{"compound": "two-atom system of uncharged P and Te in free space", "system": "lowest electronic state found, positive if the Te end is positive", "method": "scalar-relativistic r2SCAN", "dipole at 0.6 Å internuclear separation [D]": -0.64, "dipole at 0.7 Å internuclear separation [D]": 1.79, "dipole at 0.8 Å internuclear separation [D]": 2.50, "dipole at 0.9 Å internuclear separation [D]": 2.32, "dipole at 1 Å internuclear separation [D]": 1.90, "dipole at 1.1 Å internuclear separation [D]": 1.47}
{"compound": "gaseous LaCp3(py)", "system": "py: pyridine", "method": "PBE0-D3(BJ)", "dipole moment [D]": 6.03, "E(HOMO) [eV]": -5.55, "theoretical HOMO/LUMO gap, ΔEH-L [eV]": 3.67, "zero-point vibrational correction [kJ mol⁻¹]": 896.2, "standard molar entropy at 298 K [J/(mol K)]": 620, "harmonic ν̃ of the most intense IR band [1/cm]": 775}
{"compound": "gaseous WO2(NEtMe)2", "method": "PBE0-D3(BJ)", "dipole moment [D]": 5.10, "E(HOMO) [eV]": -6.58, "theoretical HOMO/LUMO gap, ΔEH-L [eV]": 5.77, "zero-point vibrational correction [kJ mol⁻¹]": 598.0, "standard molar entropy at 298 K [J/(mol K)]": 528, "harmonic ν̃ of the most intense IR band [1/cm]": 3009}
{"compound": "gaseous Si(CH3)(N(CH3)2)3", "method": "ωB97X-D3(BJ)", "dipole moment [D]": 0.40}
{"compound": "gaseous Mg(nacnac)2", "system": "nacnac: N,N'-dimethyl-2,4-pentanediiminato", "method": "PBE0-D3(BJ)", "dipole moment [D]": 0.00, "E(HOMO) [eV]": -5.10, "theoretical HOMO/LUMO gap, ΔEH-L [eV]": 4.64, "zero-point vibrational correction [kJ mol⁻¹]": 1017.4, "standard molar entropy at 298 K [J/(mol K)]": 654, "harmonic ν̃ of the most intense IR band [1/cm]": 1551}
{"compound": "gaseous InH2(vinyl)", "method": "PBE0-D3(BJ)", "dipole moment [D]": 0.63, "E(HOMO) [eV]": -7.60, "theoretical HOMO/LUMO gap, ΔEH-L [eV]": 5.81, "zero-point vibrational correction [kJ mol⁻¹]": 138.9, "standard molar entropy at 298 K [J/(mol K)]": 310, "harmonic ν̃ of the most intense IR band [1/cm]": 1810}
{"compound": "gaseous ZnCl2", "method": "ωB97X-D3(BJ)", "dipole moment [D]": 0.03}
{"compound": "gaseous GaCl2(OtBu)", "system": "name: (tert-butoxo)dichlorogallium", "method": "ωB97M-V without VV10//ωB97X-D3(BJ)", "dipole moment [D]": 2.38}
{"compound": "two-atom system of uncharged Rh and Hf in free space", "system": "lowest electronic state found, positive if the Hf end is positive", "method": "scalar-relativistic r2SCAN", "dipole at 0.8 Å internuclear separation [D]": 3.12, "dipole at 0.9 Å internuclear separation [D]": 2.24, "dipole at 1 Å internuclear separation [D]": 2.51, "dipole at 1.1 Å internuclear separation [D]": 2.34, "dipole at 1.2 Å internuclear separation [D]": 1.74, "dipole at 1.3 Å internuclear separation [D]": 0.66}
{"compound": "two-atom system of uncharged Si and Zn in free space", "system": "lowest electronic state found, positive if the Zn end is positive", "method": "scalar-relativistic r2SCAN", "dipole at 0.2 Å internuclear separation [D]": 0.52, "dipole at 0.25 Å internuclear separation [D]": -5.45, "dipole at 0.3 Å internuclear separation [D]": -4.01, "dipole at 0.35 Å internuclear separation [D]": -0.26, "dipole at 0.4 Å internuclear separation [D]": 0.90, "dipole at 0.45 Å internuclear separation [D]": 1.23}
{"compound": "gaseous Al(HCOO)F2", "method": "ωB97X-D3(BJ)", "dipole moment [D]": 3.56}
{"compound": "an isolated pair of neutral Re and Hg atoms", "system": "lowest electronic state found, positive if the Hg end is positive", "method": "scalar-relativistic r2SCAN", "dipole at 2.8 Å internuclear separation [D]": 0.81}
{"compound": "gaseous PhCOOH", "system": "name: benzoic acid", "method": "ωB97M-V without VV10//ωB97X-D3(BJ)", "dipole moment [D]": 2.05, "rotationally averaged electronic polarisability in the static limit [Å³]": 13.3}
{"compound": "two-atom system of uncharged Al and K in free space", "system": "lowest electronic state found, positive if the K end is positive", "method": "scalar-relativistic r2SCAN", "dipole at 0.125 Å internuclear separation [D]": -3.22, "dipole at 0.15 Å internuclear separation [D]": -1.58, "dipole at 0.2 Å internuclear separation [D]": -1.71, "dipole at 0.25 Å internuclear separation [D]": 1.26, "dipole at 0.3 Å internuclear separation [D]": 1.59, "dipole at 0.35 Å internuclear separation [D]": 1.54}
{"compound": "gaseous [ZnH(NEtMe)]2", "method": "PBE0-D3(BJ)", "dipole moment [D]": 0.00, "E(HOMO) [eV]": -6.36, "theoretical HOMO/LUMO gap, ΔEH-L [eV]": 5.80, "zero-point vibrational correction [kJ mol⁻¹]": 613.3, "standard molar entropy at 298 K [J/(mol K)]": 510, "harmonic ν̃ of the most intense IR band [1/cm]": 1877}
{"compound": "gaseous In(Me-amd)", "system": "Me-amd: N,N'-dimethylacetamidinato", "method": "PBE0-D3(BJ)", "dipole moment [D]": 1.99, "E(HOMO) [eV]": -5.61, "theoretical HOMO/LUMO gap, ΔEH-L [eV]": 4.47, "zero-point vibrational correction [kJ mol⁻¹]": 340.9, "standard molar entropy at 298 K [J/(mol K)]": 413, "harmonic ν̃ of the most intense IR band [1/cm]": 1588}
{"compound": "gaseous PbCl2", "method": "PBE0-D3(BJ)", "dipole moment [D]": 4.45, "E(HOMO) [eV]": -8.24, "theoretical HOMO/LUMO gap, ΔEH-L [eV]": 5.08, "zero-point vibrational correction [kJ mol⁻¹]": 4.4, "standard molar entropy at 298 K [J/(mol K)]": 314, "harmonic ν̃ of the most intense IR band [1/cm]": 305}
{"compound": "gaseous Ir(SiH3)(CO)", "system": "name: carbonyl(silyl)iridium", "method": "ωB97M-V without VV10//ωB97X-D3(BJ)", "dipole moment [D]": 3.12}
{"compound": "gaseous Ga(SiH2CH3)(CH3)2", "method": "ωB97X-D3(BJ)", "dipole moment [D]": 0.89}
{"compound": "gaseous W(O)H2", "system": "name: dihydridooxotungsten", "method": "ωB97M-V without VV10//ωB97X-D3(BJ)", "dipole moment [D]": 1.85}
{"compound": "two-atom system of uncharged He and Cr in free space", "system": "lowest electronic state found, positive if the Cr end is positive", "method": "scalar-relativistic r2SCAN", "dipole at 0.25 Å internuclear separation [D]": 0.30, "dipole at 0.3 Å internuclear separation [D]": 0.36, "dipole at 0.35 Å internuclear separation [D]": 0.46, "dipole at 0.4 Å internuclear separation [D]": 0.59, "dipole at 0.45 Å internuclear separation [D]": 1.58, "dipole at 0.5 Å internuclear separation [D]": 1.77}
{"compound": "gaseous TaCpCl4", "system": "name: tetrachloro(cyclopentadienyl)tantalum", "method": "ωB97M-V without VV10//ωB97X-D3(BJ)", "dipole moment [D]": 6.00}
{"compound": "gaseous GeH3Cl", "system": "name: chlorogermane", "method": "ωB97M-V without VV10//ωB97X-D3(BJ)", "dipole moment [D]": 2.04}
{"compound": "two-atom system of uncharged Li and Nb in free space", "system": "lowest electronic state found, positive if the Nb end is positive", "method": "scalar-relativistic r2SCAN", "dipole at 0.1 Å internuclear separation [D]": 0.48, "dipole at 0.125 Å internuclear separation [D]": 0.47, "dipole at 0.15 Å internuclear separation [D]": 0.48, "dipole at 0.2 Å internuclear separation [D]": 0.52, "dipole at 0.25 Å internuclear separation [D]": 0.57, "dipole at 0.3 Å internuclear separation [D]": 0.42}